Computed values

one Ta atom on a free-standing h-BN monolayer with a four-atom vacancy (one B atom plus its three nearest neighbors removed), where the atom settles on the sheet | r2SCAN+rVV10 | Bader charge of Ta 1.04 e | Hirshfeld spin population of Ta, N↑ − N↓ 1.06 Bohr magnetons | N↑ − N↓ 1 Bohr magnetons | shortest Ta–B interatomic distance 2.38 Å